Crystal; Case; Method; Remark; Orders of magnitude in uptake-rate ratio, oxidized Co over SiO2, at 150 °C; Orders of magnitude in uptake-rate ratio, oxidized Co over SiO2, at 250 °C; Orders of magnitude in uptake-rate ratio, oxidized Co over SiO2, at 350 °C
wurtzite CoO(0001) with 5.7 bridging OH per nm² (a model of cobalt's native oxide) versus amorphous SiO2 with 4.1 OH per nm²; initial uptake of HfCl4 with no inhibitor, precursor pressure of 10 Pa; transition-state theory on HSE06-D3(BJ)//r2SCAN+rVV10 (no better than guessing on published processes); "r2SCAN+rVV10 missed its lab check on sticking probabilities; first steps on ideal surfaces, not a film's selectivity; one patch of a glass that a learned potential made; the slab has a lower form; this approach missed its lab check on selectivity; uptake on oxidised Co may be too high"; 0.0; 0.0; 0.0